Calculated properties

According to SevenNet-l3i5 (machine-learned potential), KLaO6Zr2 [Pmm2] (remark: without LO-TO splitting) has a highest phonon wavenumber at q = 0 (without LO–TO splitting) of 720 cm^-1.

According to MACE-MPA-0 (machine-learned potential), LiTaO3 [R-3c] has a lowest optical phonon frequency at Γ (imaginary shown as negative) of -171.3 cm^-1.

According to DFT (LDA), hcp Ni (remark: doubtful: it includes the strain energy of another functional's geometry) has a total energy with respect to the face-centered cubic phase of 24.45 meV atom⁻¹.

According to DFT (PBEsol), Pb2TiBiO6 [Fm-3m] has a density of electronic states g(E) within roughly 0.2 eV on either side of the Fermi level of 0.204 states/eV per atom.